Compound  System  Theory  Remark  Result
α-cristobalite SiO2(101) slab terminated by 2.4 Me3SiO and 2.4 OH groups per nm² of surface  F atom (bonded to C of the surface; accepting an H bond from O) of reacted XeF2 (split into Xe (with no bond to the surface), F (on Si) and CH3F (with CH3 from the slab, with no bond to the surface)), surface coverage 0.61 nm⁻²  r2SCAN+rVV10  one of several forms of this termination; other products may be lower  F–C(surf) bond length 1.41 Å; length of the hydrogen bond accepted from oxygen, measured between H and the acceptor 1.81 Å; perpendicular height above the outermost heavy atom of the adsorbate-free substrate -1.9 Å
amorphous HfO2 bearing 6.7 OH groups per square nanometer  F atom (bonded to C; one of 5 alike) of intact adsorbed hexafluoroacetylacetone (enol), surface coverage 0.84 nm⁻²  r2SCAN+rVV10  one small patch, and a learned potential made the glass; at best metastable, as a reacted form is lower; a bond of the surface opens  length of the F–C bond 1.35 Å; perpendicular height above the outermost heavy atom of the adsorbate-free substrate -0.2 Å